Gd$_{2}$AsI$_{2}$ (P$\bar{3}$m1, no. 164), (0001) surface by r2SCAN+rVV10 -> surface formation energy 0.1 J m-2
InIr$_{2}$Sc (P4/mmm, no. 123) by DFT (r2SCAN) -> heat of formation -0.7 eV atom⁻¹
KTaO3 (Pm-3m) by DFT (r2SCAN) -> G-modulus 136 GPa, Young modulus 336 GPa [expt.: shear modulus = 124 GPa, Young's modulus = 316 GPa]
Ti$_{5}$Si$_{2}$Sb (I4/mcm, no. 140), (114) surface by DFT (r2SCAN) -> surface formation energy 1.9 J m-2
Co$_{4}$Mn$_{3}$Ge (I4/mmm, no. 139) by r2SCAN, from the Fermi surface -> ⟨ħω_p⟩ 2.82 eV
OsNiNb (Amm2, no. 38) by DFT (r2SCAN) -> theoretical density 13.19 g/cm³, ΔE vs. competing phases 134 meV per atom, E$_{coh}$ 6.53 eV atom⁻¹, DOS at E$_{F}$ 1.16 per eV per atom
ZnNiTb (P$\bar{6}$2m, no. 189) by DFT (r2SCAN) (remark: 4f moments left out) -> magnetic moment per atom 0.0 Bohr magnetons per atom
Ga$_{2}$Cu$_{2}$Se$_{3}$S (C2, no. 5) by DFT (r2SCAN) -> ε$_{elec}$ from r2SCAN 8.92
ZrHf$_{2}$N$_{4}$ (Cmcm, no. 63) by hybrid DFT (HSE06) -> computed min. direct gap 1.00 eV
Mo3Se4 (R-3), (10-11) surface by the study of adsorption in HSE06+D4 (starting from r2SCAN+rVV10's structures) -> OH adsorption energy (HSE06+D4) 0.11 eV, oxygen adsorption energy E$_{ads}$ at the HSE06-D4 level 0.70 eV, difference in adsorption energies (O minus OH) at the HSE06-D4 level 0.59 eV
Mn$_{3}$Si$_{2}$Se$_{6}$ (P$\bar{3}$1c, no. 163) by r2SCAN+rVV10 -> atomic volume 22 Å³/atom
AlHf6N3 (P21/m), (10-1) surface by DFT (r2SCAN) -> surface formation energy 1.9 J m-2
Bi(N3)3 (P-1) by r2SCAN+D4 -> magnetic moment per atom 0.0 Bohr magnetons per atom
CuHg2AlS4 (I-4), interstitial F by r2SCAN, against HSE06's band edges -> donor energy level below the bottom of the conduction band 0.81 eV, acceptor level above the VBM 0.61 eV, depth of the deepest CTL from the closest band edge 0.61 eV
CdK$_{6}$Te$_{4}$ (P6$_{3}$mc, no. 186) by r2SCAN+rVV10 -> heat of formation -1.2 eV atom⁻¹
HgCdS2 (I-42d) by DFT (r2SCAN) -> ε$_{elec}$ from r2SCAN 7.30